Computed values

| Formula | Symmetry | System | Theory | Result |
|---|---|---|---|---|
| B2PAs | Pmc2_1 | (001) biaxial strain, ε = -1.2% | r2SCAN | cell volume per atom 12 A^3/atom |
| AgInSb2 | Pmm2 | - | optB88-vdW | mean density of states in a window of roughly ±0.2 eV centred on EF 0.509 states/eV per atom; mean carrier speed at the Fermi energy 7.607 10⁵ m/s |